First-principles data

* Pd2Cu3Ga8 (Cmmm), (010) surface, 6.1 Å film: r2SCAN+SOC (remark: doubtful) electronic density of states near the Fermi level (within about 0.2 eV) 0.464 states/eV per atom
* AuSn4, (010) film, about 12 Å thick: DFT (PBEsol) (remark: doubtful) electronic density of states near the Fermi level (within about 0.2 eV) 0.516 states/eV per atom
* (001)-oriented NiCuAl surface (Cmcm, No. 63), d_slab = 7.6 Å: hybrid DFT (HSE06) electronic density of states near the Fermi level (within about 0.2 eV) 0.303 states/eV per atom
* WRu2 (I41/amd), (001) surface, 5.9 Å film: DFT (r2SCAN) electronic density of states near the Fermi level (within about 0.2 eV) 1.117 states/eV per atom
* (110)-oriented Ti3Cu2Ga surface (P4/mmm, No. 123), d_slab = 5.9 Å: DFT (PBEsol) electronic density of states near the Fermi level (within about 0.2 eV) 1.261 states/eV per atom
* Fe2CoPt (I-4m2), (100) surface, 7.2 Å film: BEEF-vdW electronic density of states near the Fermi level (within about 0.2 eV) 0.995 states/eV per atom, degree of spin polarisation around E_F -65.69 %, max. atomic spin moment m_s 2.972 μB
* TaMo2S6 (Cm), sheet, 2 layers: vdW-DF3-opt2 electronic density of states near the Fermi level (within about 0.2 eV) 0.323 states/eV per atom
* (100)-oriented Nb3MoRu2 surface (Cmmm, No. 65), d_slab = 8.9 Å: r2SCAN-L electronic density of states near the Fermi level (within about 0.2 eV) 0.888 states/eV per atom
* Y2TeS (R3m, No. 160): hybrid DFT (HSE06) electronic density of states near the Fermi level (within about 0.2 eV) 0.148 states/eV per atom
* (001)-oriented SrNiAl2 surface (Cmcm, No. 63), d_slab = 10.7 Å: DFT (r2SCAN) (remark: doubtful) electronic density of states near the Fermi level (within about 0.2 eV) 0.565 states/eV per atom
* (100)-oriented TiMoCu surface (P4/nmm, No. 129), d_slab = 4.7 Å: DFT (PBEsol) electronic density of states near the Fermi level (within about 0.2 eV) 1.027 states/eV per atom
* Pt2Ag (P-3m1): hybrid DFT (HSE06) electronic density of states near the Fermi level (within about 0.2 eV) 0.674 states/eV per atom, avg. Fermi velocity v_F 6.569 10⁵ m/s
* Pd3Cu (P63/mmc), (0001) surface, 11.1 Å film: hybrid DFT (HSE06) electronic density of states near the Fermi level (within about 0.2 eV) 0.622 states/eV per atom
* (110)-oriented Sr2PdAg surface (P4/mmm, No. 123), d_slab = 10.6 Å: DFT (r2SCAN) (remark: doubtful) electronic density of states near the Fermi level (within about 0.2 eV) 0.522 states/eV per atom
* (010)-oriented FeCo6Ga5 surface (Cmmm, No. 65), d_slab = 12.1 Å: DFT (PBEsol) electronic density of states near the Fermi level (within about 0.2 eV) 0.534 states/eV per atom, degree of spin polarisation around E_F -12.01 %, max. atomic spin moment m_s 2.661 μB
* Sc3RuAl3Sn2 (P-62m, No. 189): HISS electronic density of states near the Fermi level (within about 0.2 eV) 0.176 states/eV per atom
* Ti2Cr (I4/mmm), (101) surface, 14.5 Å film: DFT (r2SCAN) electronic density of states near the Fermi level (within about 0.2 eV) 1.469 states/eV per atom
* (110)-oriented Y2RuNi surface (Fm-3m, No. 225), d_slab = 4.7 Å: r2SCAN+rVV10 electronic density of states near the Fermi level (within about 0.2 eV) 0.754 states/eV per atom
* (0001)-oriented Pt7Ag2 surface (P-31m, No. 162), d_slab = 6.9 Å: DFT (PBEsol) (remark: doubtful) electronic density of states near the Fermi level (within about 0.2 eV) 1.403 states/eV per atom
* Mg2Ag2In, (100)-oriented slab, thickness ≈ 8 Å, indices referred to the ordered cell, Hg substituted for the outermost Ag: HISS (remark: doubtful) electronic density of states near the Fermi level (within about 0.2 eV) 0.305 states/eV per atom
* Sn2Se3 (R-3m), sheet, 1 layer: rVV10 electronic density of states near the Fermi level (within about 0.2 eV) 0.520 states/eV per atom
* (101)-oriented Ca5Au4In surface (P4/mmm, No. 123), d_slab = 10.5 Å: DFT (PBEsol) electronic density of states near the Fermi level (within about 0.2 eV) 0.672 states/eV per atom
* TaNiGa (P-62m), (10-10) surface, 10.9 Å film: DFT (r2SCAN) electronic density of states near the Fermi level (within about 0.2 eV) 0.751 states/eV per atom
* (11-20)-oriented SrSn2Ge2 surface (P-3m1, No. 164), d_slab = 9.6 Å: hybrid DFT (HSE06) electronic density of states near the Fermi level (within about 0.2 eV) 0.466 states/eV per atom
* (100)-oriented LaAg3Al surface (I4mm, No. 107), d_slab = 4.3 Å: hybrid DFT (HSE06) (remark: doubtful) electronic density of states near the Fermi level (within about 0.2 eV) 0.605 states/eV per atom
* (11-20)-oriented BaPdAgZn surface (R3m, No. 160), d_slab = 11.2 Å: hybrid DFT (HSE06) electronic density of states near the Fermi level (within about 0.2 eV) 0.398 states/eV per atom
* rock-salt plutonium antimonide: PBEsol+SOC electronic density of states near the Fermi level (within about 0.2 eV) 3.487 states/eV per atom, max. atomic spin moment m_s 4.627 μB, maximum magnitude of the site-projected orbital moment 3.003 μB; vs experimental value: ordered moment 0.63 μB (for Pu)
* MgSc3Zn (Cmcm), (001) surface, 9.4 Å film: EV93 electronic density of states near the Fermi level (within about 0.2 eV) 1.245 states/eV per atom
* (100)-oriented PtPd8Zn2 surface (C2/m, No. 12), d_slab = 13.4 Å: mBEEF electronic density of states near the Fermi level (within about 0.2 eV) 1.081 states/eV per atom
* Mg4AgGa5 (P4/mmm), (101) surface, 8.9 Å film: DFT (PBEsol) electronic density of states near the Fermi level (within about 0.2 eV) 0.452 states/eV per atom
* (10-10)-oriented MAX-phase Ti2AlN surface, d_slab = 10.3 Å: hybrid DFT (HSE06) electronic density of states near the Fermi level (within about 0.2 eV) 0.550 states/eV per atom
* (110)-oriented Zr2AuB2 surface (Cmmm, No. 65), d_slab = 12.2 Å: hybrid DFT (HSE06) electronic density of states near the Fermi level (within about 0.2 eV) 0.337 states/eV per atom